Calculated properties

CoY2Ca (Pnma, orthorhombic) was studied in r²SCAN, where its ρ_calc equals 4.13 g cm⁻³, its energy above the convex hull of competing phases equals 148 meV per atom, its atomization energy per atom equals 3.67 eV per atom and its DOS at the Fermi level equals 1.11 per eV per atom.

Within HSEsol, Sn7Cs24P2Te23 (P1, triclinic) is found to have a magnetization M of 0.0 μB per atom.